Calculated properties

diamond-cubic Ge (space group Fd-3m), In on Ge's site next to interstitial Li, at the measured lattice, charge 0, C3v symmetry, local vibrational mode: the highest of 2, mainly a stretch of In-Li
functional: r²SCAN
isotope shift Δω of the harmonic mode frequency for the ⁶Li defect relative to the ⁷Li defect: 26.9 1/cm

2H-AlN, nearest-neighbor Sc_Al–N_i pair, charge -3, Cs symmetry, local vibrational mode: the 2nd highest of 3, mostly of atoms other than the defect's N
functional: r²SCAN
isotopic shift in harmonic frequency on replacing the defect's ¹⁴N with ¹⁵N: -2.5 1/cm
harmonic isotopic shift on substituting ¹⁵N for ¹⁴N at a site 2.32 Å from the defect's N: -28.2 1/cm

zinc-blende InP (space group F-43m, #216), nearest-neighbor Mg_In–Si_In pair, charge 0, Cs symmetry, local vibrational mode: the 3rd highest of 12 found about its light atoms
functional: r²SCAN
remark: further local modes may be missing
change in harmonic wavenumber when the defect's silicon-28 atom is replaced by silicon-30: -7.8 1/cm

bixbyite In2O3 (space group Ia-3, #206), nearest-neighbor C_O–Ti_In pair, charge +1, C1 symmetry, local vibrational mode: the highest of 2
functional: r²SCAN
remark: its lab check passed, but had no case like this
harmonic isotope shift ν(¹³C) − ν(¹²C) for substitution of the defect C atom: -23.6 1/cm

ferroelectric orthorhombic HfO2, nearest-neighbor Ti_Hf–O_i pair, charge 0, at a 3-fold site of O, C1 symmetry, local vibrational mode: the only one, mainly a stretch of O-O
functional: r²SCAN
remark: its lab check passed, but had no case like this; the structure may be metastable in r2SCAN
Δω_harm (¹⁶O → ¹⁸O at the defect O): -26.2 1/cm
ν_harm(¹⁸O) − ν_harm(¹⁶O) for substitution of one oxygen atom 1.44 Å from the O of the defect: -25.5 1/cm

beta-Ga2O3, nearest-neighbor Be_Ga–Ca_Ga pair, charge 0, at a 6-fold site of Ga and a 4-fold site of Ga, C1 symmetry, local vibrational mode: the 2nd highest of 2, shared by the defect's O and Be
functional: r²SCAN
remark: its lab check passed, but had no case like this
Δω_harm (¹⁶O → ¹⁸O at the defect O): -10.6 1/cm
ν_harm(¹⁸O) − ν_harm(¹⁶O) for substitution of one oxygen atom 1.51 Å from the O of the defect: -13.7 1/cm

cubic Y2O3 (space group Ia-3, #206), nearest-neighbor Si_Y–Si_Y pair, charge +2, C1 symmetry, local vibrational mode: the 2nd highest of 8
functional: r²SCAN
remark: its lab check passed, but had no case like this
harmonic isotope shift for ²⁸Si → ³⁰Si at both Si atoms of the defect: -11.4 1/cm
¹⁶O → ¹⁸O isotope shift of the harmonic frequency for an O atom 1.66 Å from the defect Si atom: -15.1 1/cm

zinc-blende GaAs, nearest-neighbor Mg_Ga–Si_Ga pair, charge 0, Cs symmetry, local vibrational mode: the 2nd highest of 6
functional: r²SCAN
change in harmonic wavenumber when the defect's silicon-28 atom is replaced by silicon-30: -10.1 1/cm

alpha-quartz GeO2 (space group P3_121, #152), B_Ge, charge -1, C2 symmetry, local vibrational mode: the 4th highest of 4, mostly of atoms other than the defect's B, in a phonon gap
functional: r²SCAN
remark: its lab check passed, but had no case like this
Δω_harm (¹¹B→¹⁰B at defect B): 1.0 1/cm

wurtzite ZnO, nearest-neighbor Na_Zn–S_O pair, charge +3, C1 but nearly Cs symmetry, local vibrational mode: the 4th highest of 6 found about its light atoms, mostly of atoms other than the defect's S, in a phonon gap
functional: r²SCAN
remark: its lab check passed, but had no case like this; further local modes may be missing
Δω_harm (¹⁶O → ¹⁸O at a nearby O site): -8.9 1/cm

Hf1 O4 Zr1 (space group Pc, #7), nearest-neighbor Mg_Hf–N_O pair, polar orthorhombic phase, Hf and Zr in alternate (001) planes, charge -1, at a 3-fold site of O, C1 symmetry, local vibrational mode: the only one, mainly a stretch of O-N
functional: r²SCAN
remark: its lab check passed, but had no case like this; may lie within the host's longitudinal optical band
isotopic shift in harmonic frequency on replacing the defect's ¹⁴N with ¹⁵N: -16.3 1/cm
¹⁶O → ¹⁸O isotope shift of the harmonic frequency for an O atom 1.52 Å from the defect N atom: -14.7 1/cm

zinc-blende CdTe (space group F-43m, #216), nearest-neighbor In_Cd–H_i pair, charge 0, C3v symmetry, local vibrational mode: the highest of 3, mainly a stretch of In-H
functional: r²SCAN
deuterium isotopic shift Δν in the harmonic approximation (D substituted for the defect H): -465.4 1/cm
harmonic H/D frequency ratio with the defect's H replaced by D: 1.409

molybdenite (MoS2) (space group P6_3/mmc, #194), nearest-neighbor C_S–W_Mo pair, 2H polytype, at the measured lattice, charge -1, Cs symmetry, local vibrational mode: the 3rd highest of 3
functional: r²SCAN
harmonic isotope shift ν(¹³C) − ν(¹²C) for substitution of the defect C atom: -21.5 1/cm

cubic diamond (C), nearest-neighbor S_C–H_i pair, charge -1, Cs symmetry, local vibrational mode: the highest of 3, mainly a stretch of S-H
functional: r²SCAN
deuterium isotopic shift Δν in the harmonic approximation (D substituted for the defect H): -886.7 1/cm
harmonic H/D frequency ratio with the defect's H replaced by D: 1.398
vibrational isotope shift Δν in the harmonic approximation with one S lying 1.28 Å from the defect's H changed from ³²S to ³⁴S: -1.9 1/cm

4H-SiC, nearest-neighbor Cl_C–P_Si pair, 4H polytype, charge +1, Cs symmetry, local vibrational mode: the highest of 3, mostly of atoms other than the defect's P, in a phonon gap
functional: r²SCAN
remark: its lab check passed, but had no case like this
Δν_harm (¹²C→¹³C, one C at 1.81 Å from defect P): -17.6 1/cm

hexagonal GaN, nearest-neighbor B_Ga–Li_Ga pair, charge -2, C1 symmetry, local vibrational mode: the highest of 8 found about its light atoms, mainly a stretch of N-B
functional: r²SCAN
remark: further local modes may be missing
Δω_harm (¹¹B→¹⁰B at defect B): 22.0 1/cm
harmonic wavenumber shift Δν for ¹⁵N-for-¹⁴N substitution at one nitrogen atom 1.55 Å from the defect's boron: -9.0 1/cm

diamond cubic Si (space group Fd-3m), B on Si's site next to interstitial Mn, charge 0, Cs but nearly C3v symmetry, local vibrational mode: the 3rd highest of 3
functional: r²SCAN
remark: less sure, as it changed much in a smaller cell
Δω_harm (¹¹B→¹⁰B at defect B): 16.0 1/cm